First-principles data

[r²SCAN] NaCl-type Zn0.67Mg0.33O with Sn on 2.08% of cation sites, compensated by 2.08% cation-site vacancies, fully relaxed Zn30Mg16SnO48 supercell, one special quasi-random structure (remark: the same calculation in r2SCAN+rVV10 missed its lab check): energy relative to the wurtzite-type (B4) structure = 24.0 meV per formula unit
[harmonic transition-state theory on RPBE//rev-vdW-DF2] reaction TaHCl4* + H* → TaCl4* + H2* on Al-terminated Al3Ta(110) (remark: the program warned about an electronic state): log10 of the reverse rate constant in s⁻¹ at 300 °C, per site at unit coverages = -0.9
[HISS] H_i in a-In-Zn-O (In:Zn = 1:1), 162-atom supercell, sample 2, E_F at the CBM, referenced to ½H2 (remark: a learned potential made the glass; the activation energy is too high, to judge by measurements): formation energy of the most stable site plus percolation barrier for migration, charge +1 = 0.26 eV
[HSE06 on r2SCAN geometries] low-density non-crystalline InGaZnO4 (mass density 5.53 g/cm³), O atom (neighbours Zn at 2.04 Å (which has 4 O), In at 2.17 Å (5 O), In at 2.22 Å (5 O), In at 2.30 Å (4 O); 2.48 Å from the defect) at an O vacancy (charge +1; the missing O was bonded to 3 In; nearest metals In at 2.1 Å, In at 2.3 Å, In at 2.4 Å, Ga at 3.6 Å and Zn at 3.7 Å) (remark: not checked against measurements; a learned potential made the glass; this form is never the stable one in HSE06): ¹⁷O isotropic hyperfine coupling constant = -105 MHz, ¹⁷O hyperfine tensor eigenvalue closest to zero = -93.0 MHz, intermediate-magnitude principal value of the ¹⁷O hyperfine tensor = -93.0 MHz, ¹⁷O HFC tensor principal value of greatest magnitude = -131 MHz
[HSE06 on r2SCAN geometries] non-crystalline In-Ga oxide of metal composition In:Ga = 1:5, O atom (bonded to 1 In and 2 Ga; 2.53 Å from the defect) at an O vacancy holding one H (charge +1; as H on metal; the missing O was bonded to 3 Ga; nearest metals Ga at 1.8 Å, Ga at 2.2 Å, Ga at 2.3 Å, Ga at 2.8 Å and Ga at 3.4 Å) (remark: such values missed their lab check; a learned potential made the glass): C_Q(¹⁷O) = 4.65 MHz
[r2SCAN+rVV10] Cl-terminated Si(001)-(2×1) except at the reaction site, reaction GeH3C4H9(g) → GeH2C4H9* + H* (dissociative adsorption) at the two atoms of one dimer (bare Si and bare Si), in-plane supercell area 2.36 nm² (remark: this method missed its lab check on barriers): activation barrier from the adsorbed state = 0.31 eV, transition-state energy relative to the separated reactants = -0.76 eV, ΔE‡_rev = 1.66 eV, max(E_j − E_i) over all states i and later states j of the reaction path = 0.31 eV
[B2GP-PLYP-D3(BJ)//ωB97X-D3(BJ)] gaseous SnFI2, name: fluorodiiodotin (remark: not checked against measurements; probably a little low, as the bonds to iodine come out too short): EA_v = 3.21 eV, vertical detachment energy (VDE) of the anion = 4.11 eV
[r2SCAN ΔSCF on r2SCAN+rVV10 geometries] SiO2 (amorphous, dried, strained and exposed Si, free OH: 1.4/nm²), surface Si atom (bonded to 4 O, and to O of the adsorbate; 1.0 Å below the adsorbate-free surface's top heavy atom) beside intact adsorbed H2O2, at a coverage of 0.69/nm² (remark: its lab check passed, but had no case like this; one small patch, and a learned potential made the glass; the surface is metastable, as it has a lower form): Si 2p3/2 XPS peak position on a binding-energy scale zeroed at the adsorbate-free surface's vacuum level and calibrated with one measured line = 109.49 eV, ΔBE(Si 2p3/2) vs. the substrate peak = 0.67 eV, Si 2p3/2 CLS in the initial-state approximation, relative to the substrate peak = 0.74 eV, ΔBE_final(Si 2p3/2) vs. substrate peak = -0.07 eV
[r2SCAN-D4/SMD//B3LYP-D4] the aqueous reaction HF + GeH2(SiH3)2 → GeHF(SiH3)2 + H2, undissociated molecules at 1 mol/L in pure water, no explicit solvent (remark: checked against only a few measurements; the continuum hydrates HF too weakly): ΔG of reaction (25 °C) = -25.2 kJ/mol
[r2SCAN on r2SCAN+rVV10 geometries] bare RuAl(110), O atom (in Cl3OW; bonded to W, and to Al of the surface) of reacted WOCl4 (split into Cl3OW (on Al and Ru) and Cl (on Al and Ru)), coverage 1.00 per nm² (remark: other products may be lower): Bader charge on O in the ground state = -1.09 e, final-state Bader charge of O, including the core-hole charge = -0.74 e, Bader electron gain ΔN of the adsorbate in response to core ionization (overestimates the transferred charge) = 0.84
[r²SCAN] Al1 N1 (space group P6_3mc, No. 186), ordered alloy with Ga on 1 of 6 Al sites, wurtzite, charge-neutral Al5GaN6 supercell, space group P31m, (10-10)[-12-10] shear, other stress components relaxed: normal strain ε_n across the shear plane at γ = 21% = 2.8 %, normal strain ε_n across the shear plane at γ = 24.5% = 3.4 %, normal strain ε_n across the shear plane at γ = 26.2% = 3.6 %, normal strain ε_n across the shear plane at γ = 28% = 3.8 %
[scalar-relativistic MP2] two-atom system of uncharged Al and Fe in free space, most stable electronic state found, E = 0 for the dissociated atoms (remark: not checked against measurements; less sure, as one determinant describes the pair poorly): interatomic potential at 1.1 Å = 34.45 eV, interatomic potential at 1.2 Å = 21.46 eV, interatomic potential at 1.3 Å = 13.52 eV, interatomic potential at 1.8 Å = 1.448 eV
[r2SCAN+rVV10 on rescaled r2SCAN geometries] Zr (space group P6_3/mmc, No. 194), N trapped at a vacancy, equilibrium vacancies, 1 bar N2, compound formation excluded (remark: not checked against measurements; a site further from the vacancy may bind it more; beyond the dilute limit, so only a formal value): base-10 logarithm of the solid solubility of nitrogen at 100 °C in atoms per matrix atom = 14.7, base-10 logarithm of the solid solubility of nitrogen at 400 °C in atoms per matrix atom = 6.6, base-10 logarithm of the solid solubility of nitrogen at 800 °C in atoms per matrix atom = 2.9
[HSE06-D3(BJ)//r2SCAN+rVV10] fluorinated α-Al2O3 (0001) surface with an F coverage of 10.2 nm⁻², ligand transfer F* + SiCl2(CH3)2 → Cl* + SiFCl(CH3)2, which hands Cl to a top Al atom (originally bonded to 2 O and 2 F), 1.37 nm² slab cell (remark: r2SCAN+rVV10 missed its lab check on barriers; the starting site has a lower form): intrinsic activation energy (relative to the adsorbed reactant) = 0.53 eV, transition-state energy relative to the separated reactants = -0.18 eV, reverse barrier height referenced to the adsorbed products = 0.57 eV, overall energy barrier, desorption included (largest energy rise from any state to any later state) = 0.53 eV
[r2SCAN ΔSCF] amorphous In2O3, In atom (with a share of the trapped electrons; neighbours O at 2.18, 2.22, 2.24, 2.32 and 2.36 Å; nearest metal In at 2.90 Å; 6.36 Å from the defect) at interstitial H (charge -1; as a hydroxyl; nearest metals In at 2.7 Å, In at 2.9 Å, In at 2.9 Å, In at 3.0 Å and In at 3.2 Å) (remark: not checked against measurements; a learned potential made the glass; the structure isn't a minimum in HSE06; it may ionize in a larger cell; metals trap two of the electrons, and in HSE06 such forms are almost never as stable as charge +1; includes a lasting rearrangement of the glass; without the cell's charged background, about 0.2 eV higher per unit of positive charge): E_B(In 3d) − ⟨E_B(In 3d, defect-free film)⟩ = -0.24 eV
[RPBE + transition-state theory with r2SCAN vibrations] HfSi (space group Pnma), stoichiometric crystal (remark: the same calculation in r2SCAN missed its lab check on diffusion in compounds; a lower path may exist): local Arrhenius slope at 300 °C, as an activation energy, of the net-transport (not tracer) diffusivity of Hf in the b direction = 5.14 eV, log10 of the mass-transport (non-tracer) diffusion coefficient of Hf along the b axis in cm²/s at 100 °C = -69.6, log10 of the mass-transport (non-tracer) diffusion coefficient of Hf along the b axis in cm²/s at 300 °C = -45.4, log10 of the mass-transport (non-tracer) diffusion coefficient of Hf along the b axis in cm²/s at 400 °C = -38.7
[ωB97M-V//ωB97X-D3(BJ)] loss of F⁻ from gaseous C2HF⁻ to give C2H, parent molecule: fluoroacetylene (remark: not checked against measurements; the ion is at best metastable): dissociation energy at 0 K = 2.14 eV
[r²SCAN] extra sodium atom in a low-density model of amorphous SiO2, lowest-energy site per supercell, averaged over supercells (remark: not checked against measurements; the glass is a bond-switching model; charge or spin leaves the guest in some cells): trap level E_t − E_v (+/0) = 5.63 eV
[r2SCAN-D4/SMD//B3LYP-D4] aqueous cleavage of the Si-Si bond of SiH(OH)-SiH2 in the ring SiH(OH)(SiH2)3 (a cluster model of amorphous silicon) by F⁻, 3 extra explicit H2O, [etchant] = 1 M, associative pathway (remark: this method missed its lab check): Gibbs free energy barrier at 25 °C (largest rise from the reactants or any preceding minimum) = 33.7 kJ/mol, log10 of the pseudo-first-order Eyring rate constant per bond in s⁻¹ at 25 °C and 1 mol/L etchant = 6.9
[RPBE ΔSCF on r2SCAN+rVV10 geometries] gaseous tetrakis(dimethylamino)silane (Si(NMe2)4), Si atom (bonded to 4 N), free molecule: binding energy E_b of the silicon 2p3/2 level with respect to the vacuum level on a scale anchored to one measured peak = 106.00 eV, shift in Si 2p3/2 core ionisation energy relative to silicon attached to 4 H in SiH4 gas = -1.10 eV
[RPA on r2SCAN's orbitals] added Li atom in a-AlN, charge state +1, averaged over cells (remark: not checked against measurements; a learned potential made the glass; from 1 of 3 cells): ΔE_m relative to r2SCAN for migration 10 Å from the lowest site = 0.01 eV
[HSE06 ΔSCF] HfO2/nitrided SiO2/Si(001), O atom (bonded to 2 Si at 1.65 to 1.67 Å with an angle of 145°; 3.5 Å from the defect's centre; 1.2 Å into the amorphous SiO2 from the Si/SiO2 interface at the channel's lower face) at a Si dangling bond (backed by three Si) (charge +1; 0.8 Å into the Si from the Si/SiO2 interface at the channel's lower face) in a stack (remark: atoms' shifts narrowly missed their lab check; one small model of the interface): O 1s binding energy shift with respect to the same atom without the defect = 0.17 eV
[RPBE on r2SCAN+rVV10 geometries] a shorted capacitor of polar (Pca21) Hf0.5Zr0.5O2 (001) between W-ended WN(0001) electrodes, 8 cation planes thick, ordered alloy, NiAs-type WN strained to fit the film, abrupt single-domain model, polarization counted from cubic fluorite (remark: the same calculation in HSE06 missed its lab check; the electrode is strained by up to 7.2%): electron Schottky barrier height with polarization pointing away from the interface = 1.93 eV, Φ_n (P pointing toward the interface) = 1.89 eV, hole Schottky barrier height with polarization pointing away from the interface = 2.24 eV, Φ_p (P pointing toward the interface) = 2.28 eV
[ωB97M-V//ωB97X-D3(BJ)] dissociative electron attachment to gas-phase Ca(O2CH)2 producing Ca(O2CH)⁻ and O2CH (remark: not checked against measurements): thermodynamic threshold (T = 0 K) = 5.06 eV